{"compound": "La10In3Sb3", "space_group": "P-62m", "system": "neutral In vacancy, 32-atom cell, from the pure elements", "method": "GGA-PBEsol", "defect formation energy [eV]": 1.93}
{"compound": "Zr3Rh2AuAl3", "space_group": "P-62m", "system": "neutral nitrogen in an interstitial position (N_i), 27-atom cell, from the pure elements", "method": "r²SCAN", "defect formation energy [eV]": -0.91}
{"compound": "CaIn3", "space_group": "P63/mmc", "system": "neutral calcium-on-indium antisite defect (Ca_In), 24-atom cell, Ca-rich", "method": "r²SCAN", "defect formation energy [eV]": -0.71}
{"compound": "MgY2Sc", "space_group": "P4mm", "system": "neutral vacancy on the yttrium sublattice (V_Y) (next to 4 Sc and 8 Y), 32-atom cell, from the pure elements", "method": "HSE", "remark": "doubtful: it includes the strain energy of another functional's geometry", "defect formation energy [eV]": 2.32}
{"compound": "Ir3NiB3", "space_group": "R-3", "system": "neutral Ni-on-Ir antisite, 28-atom cell, from the pure elements", "method": "r²SCAN", "defect formation energy [eV]": 0.10}
{"compound": "SrGeN2", "space_group": "P21/c", "system": "neutral native germanium interstitial (Ge_i), 32-atom cell, from the pure elements", "method": "PET-OMat-S (machine-learned potential)", "defect formation energy [eV]": 3.69}
{"compound": "BaTi4O6", "space_group": "P4/mmm", "system": "neutral vacancy on the oxygen sublattice (V_O) (4-fold site), 33-atom cell, from the pure elements", "method": "HSE", "remark": "doubtful: it includes the strain energy of another functional's geometry", "defect formation energy [eV]": 6.78}
{"compound": "GaAlBN3", "space_group": "Cc", "system": "neutral B vacancy, 36-atom cell, from the pure elements", "method": "PET-OMat-S (machine-learned potential)", "remark": "doubtful: the cell, or its vacuum, may be too small for this result", "defect formation energy [eV]": 7.25}
{"compound": "TaVSi2As2", "space_group": "P4mm", "system": "neutral tantalum-on-arsenic antisite defect (Ta_As) (next to 4 As, 4 Ta and 1 V), 24-atom cell, from the pure elements", "method": "HSE", "remark": "doubtful: it includes the strain energy of another functional's geometry", "defect formation energy [eV]": 3.06}
{"compound": "MgPb4Se5", "space_group": "C2/m", "system": "neutral vacancy on the selenium sublattice (V_Se) (site 3 of 3), 30-atom cell, from the pure elements", "method": "HSE", "defect formation energy [eV]": 2.62}
{"compound": "Zr5C4N", "space_group": "Immm", "system": "neutral vacancy on the zirconium sublattice (V_Zr) (site 3 of 3), 30-atom cell, from the pure elements", "method": "PET-MAD-S 1.6 (machine-learned potential)", "defect formation energy [eV]": 7.35}
{"compound": "MgZrCo4", "space_group": "F-43m", "system": "neutral vacancy on the cobalt sublattice (V_Co), 24-atom cell, from the pure elements", "method": "r²SCAN", "defect formation energy [eV]": 1.66}
{"compound": "PdNiZn5", "space_group": "P4/mmm", "system": "neutral Zn interstitial, 28-atom cell, from the pure elements", "method": "r2SCAN+rVV10", "defect formation energy [eV]": -0.60}
{"compound": "Hf4S3Se3Te2", "space_group": "P3m1", "system": "neutral vacancy on the hafnium sublattice (V_Hf) (site 1 of 4), 36-atom cell, from the pure elements", "method": "r2SCAN+D3(BJ)", "defect formation energy [eV]": 8.23}
{"compound": "Sc4AuSeS2", "space_group": "P2/m", "system": "neutral nitrogen in an interstitial position (N_i), 32-atom cell, from the pure elements", "method": "r2SCAN-L", "remark": "doubtful: it includes the strain energy of another functional's geometry", "defect formation energy [eV]": -0.50}
{"compound": "W2Rh3Zn", "space_group": "P4/mmm", "system": "neutral Zn-on-Rh antisite (next to 4 Rh, 4 W and 4 Zn), 24-atom cell, from the pure elements", "method": "LDA", "remark": "doubtful: it includes the strain energy of another functional's geometry", "defect formation energy [eV]": 0.79}